At the r2SCAN+rVV10 level, a wurtzite Al0.67Sc0.33N(0001) film sandwiched between two Mo(110) electrodes under short-circuit boundary conditions (8 cation planes thick, ordered alloy with zigzag chains of the rarer cation, bcc Mo strained to fit the film, abrupt single-domain model, with Ta in place of the metal of the electrode's first plane at its top interface, polarized away from the top interface, planes counted from the interface that the polarization points away from) (remark: not checked against measurements) shows an average cation Bader charge in cation layer 1 of 2.18 e, an average cation Bader charge in cation layer 2 of 2.22 e, an average cation Bader charge in cation layer 3 of 2.23 e, an average cation Bader charge in cation layer 4 of 2.22 e, an average cation Bader charge in cation layer 5 of 2.23 e and an average cation Bader charge in cation layer 6 of 2.22 e. According to r2SCAN+rVV10, the Mo/o-Hf0.5Zr0.5O2/Mo stack in short circuit ((001)-oriented Pca2_1 film, (110)-oriented metal) (8 cation planes thick, ordered alloy, bcc Mo strained to fit the film, abrupt single-domain model, polarization counted from cubic fluorite, with Nb in place of the metal of the electrode's first plane at its top interface, polarized away from the top interface, planes counted from the interface that the polarization points away from) (remark: not checked against measurements) has an average cation Bader charge in cation layer 1 of 2.36 e, an average cation Bader charge in cation layer 2 of 2.67 e, an average cation Bader charge in cation layer 3 of 2.67 e, an average cation Bader charge in cation layer 4 of 2.67 e, an average cation Bader charge in cation layer 5 of 2.67 e and an average cation Bader charge in cation layer 6 of 2.67 e. According to r2SCAN+rVV10, a wurtzite AlN(0001) capacitor with shorted RuAl(110) electrodes (8 cation planes thick, CsCl-type RuAl strained to fit the film, abrupt single-domain model, polarized from bottom to top, with one N moved from the film's outermost layer into the electrode at the top interface, one per 83 Å², neutral cell, planes counted from the interface that the polarization points away from) (remark: not checked against measurements; the electrode is strained by up to 6.2%; an electrode reconstructed) has an average cation Bader charge in cation layer 1 of 2.39 e, an average cation Bader charge in cation layer 2 of 2.40 e, an average cation Bader charge in cation layer 3 of 2.40 e, an average cation Bader charge in cation layer 4 of 2.40 e, an average cation Bader charge in cation layer 5 of 2.40 e and an average cation Bader charge in cation layer 6 of 2.40 e. At the r2SCAN+rVV10 level, a shorted metal-ferroelectric-metal structure of Pca2_1 Hf0.5Zr0.5O2(001) with O-terminated IrO2(100) as top and bottom electrodes (8 cation planes thick, ordered alloy, rutile IrO2 strained to fit the film, abrupt single-domain model, polarization counted from cubic fluorite, with 1/2 O removed and 1/2 F added for each outermost cation at its top interface, polarized away from the top interface, planes counted from the interface that the polarization points away from) (remark: not checked against measurements) shows an average cation Bader charge in cation layer 1 of 2.66 e, an average cation Bader charge in cation layer 2 of 2.67 e, an average cation Bader charge in cation layer 3 of 2.67 e, an average cation Bader charge in cation layer 4 of 2.67 e, an average cation Bader charge in cation layer 5 of 2.67 e and an average cation Bader charge in cation layer 6 of 2.67 e. According to r2SCAN+rVV10, a shorted capacitor of tetragonal (P4mm) BaTiO3 (001) on SrO-ended SrRuO3(001) and under Pd(001) (17 cation planes thick, ending in TiO2, cubic perovskite SrRuO3 and fcc Pd strained to fit the film, abrupt single-domain model, polarized away from the top interface, reached by spontaneous reversal from the opposite polarity, planes counted from the interface that the polarization points away from) (remark: not checked against measurements) has an average cation Bader charge in cation layer 1 of 2.19 e, an average cation Bader charge in cation layer 2 of 1.57 e, an average cation Bader charge in cation layer 3 of 2.29 e, an average cation Bader charge in cation layer 4 of 1.56 e, an average cation Bader charge in cation layer 5 of 2.29 e and an average cation Bader charge in cation layer 6 of 1.56 e. According to r2SCAN+rVV10, a shorted capacitor of wurtzite Al0.67Sc0.33N (0001) between Ti-ended TiN(111) electrodes (8 cation planes thick, ordered alloy with zigzag chains of the rarer cation, rock-salt TiN strained to fit the film, single domain, with In in place of all the outermost cations at its top interface, polarized toward the top interface, planes counted from the interface that the polarization points away from) (remark: not checked against measurements; the electrode is strained by up to 5.6%; an interface reacted) has an average cation Bader charge in cation layer 1 of 2.14 e, an average cation Bader charge in cation layer 2 of 2.23 e, an average cation Bader charge in cation layer 3 of 2.23 e, an average cation Bader charge in cation layer 4 of 2.23 e, an average cation Bader charge in cation layer 5 of 2.22 e and an average cation Bader charge in cation layer 6 of 2.23 e. According to r2SCAN+rVV10, a shorted metal-ferroelectric-metal structure of Pca2_1 HfO2(001) with Ti-terminated TiN(111) as top and bottom electrodes (8 cation planes thick, rock-salt TiN strained to fit the film, abrupt single-domain model, polarization counted from cubic fluorite, with 1/2 O removed and 1/2 F added for each outermost cation at its top interface, polarized toward the top interface, planes counted from the interface that the polarization points away from) (remark: not checked against measurements) has an average cation Bader charge in cation layer 1 of 2.17 e, an average cation Bader charge in cation layer 2 of 2.65 e, an average cation Bader charge in cation layer 3 of 2.66 e, an average cation Bader charge in cation layer 4 of 2.66 e, an average cation Bader charge in cation layer 5 of 2.66 e and an average cation Bader charge in cation layer 6 of 2.65 e. According to r2SCAN+rVV10, tetragonal (P4mm) PbZr0.5Ti0.5O3(001) sandwiched between short-circuited Ag(001) electrodes (16 cation planes thick, ending in (Zr,Ti)O2 below and PbO above, ordered alloy, fcc Ag strained to fit the film, single domain, polarized away from the top interface, planes counted from the interface that the polarization points away from) (remark: not checked against measurements; an interface reacted) has an average cation Bader charge in cation layer 1 of 1.30 e, an average cation Bader charge in cation layer 2 of 2.44 e, an average cation Bader charge in cation layer 3 of 1.40 e, an average cation Bader charge in cation layer 4 of 2.46 e, an average cation Bader charge in cation layer 5 of 1.40 e and an average cation Bader charge in cation layer 6 of 2.46 e.